First-principles data

At the DFT-r2SCAN level, MgHg<sub>3</sub>ZnTe<sub>5</sub> [R3m] shows an E<sub>form</sub> of -0.4 eV/atom.

At the DFT-r2SCAN level, A15 Nb<sub>3</sub>Ir shows an E<sub>form</sub> of -0.5 eV/atom.

At the DFT-r2SCAN level, HgGaSbTe [R3m] shows an E<sub>form</sub> of -0.2 eV/atom.

According to DFT-HSE06, alpha-gallium(III) oxide [R-3c] (remark: doubtful: it includes the strain energy of another functional's geometry) has an E<sub>form</sub> of -1.9 eV/atom. When Ga2O3 (C2/m) is measured, the formation enthalpy is -1083.5 kJ/mol (298 K).

At the DFT (LDA) level, Sr<sub>3</sub>BeN<sub>2</sub>O [P4/mmm] (remark: doubtful: it includes the strain energy of another functional's geometry) shows an E<sub>form</sub> of -1.6 eV/atom.

At the MACE-MPA-0 (machine-learned potential) level, In4Al2N3Sb3 [P3m1] shows an E<sub>form</sub> of 0.1 eV/atom.

At the PET-OMat-S (machine-learned potential) level, TiRhCuSi<sub>2</sub> [I-4m2] shows an E<sub>form</sub> of -0.5 eV/atom.

At the MS0 level, HfRuRhGa [F-43m] shows an E<sub>form</sub> of -0.9 eV/atom.

At the DFT-r2SCAN level, LiZrSe<sub>2</sub> [P-3m1] shows an E<sub>form</sub> of -1.6 eV/atom.

According to RPA@r2SCAN, TiInSeS [R3m] (remark: doubtful: it includes the strain energy of another functional's geometry) has an E<sub>form</sub> of -1.0 eV/atom.

At the DFT (LDA) level, SrPd2In [R-3m] shows an E<sub>form</sub> of -0.6 eV/atom.

At the DFT (LDA) level, InAl<sub>2</sub>GaAs<sub>2</sub>Sb<sub>2</sub> [Pm] shows an E<sub>form</sub> of -0.2 eV/atom.

According to DFT (LDA), Ge<sub>3</sub>C [Imm2] (remark: doubtful: it includes the strain energy of another functional's geometry) has an E<sub>form</sub> of 0.4 eV/atom.

At the DFT-r2SCAN level, Zn2Cd3S3Se2 [R3m] shows an E<sub>form</sub> of -0.8 eV/atom.

According to DFT-r2SCAN, Al<sub>3</sub>Ge [Fm-3m] has an E<sub>form</sub> of 0.2 eV/atom.

According to TM, Pd2GeO6 [C2/m] (remark: doubtful: it includes the strain energy of another functional's geometry) has an E<sub>form</sub> of -0.9 eV/atom.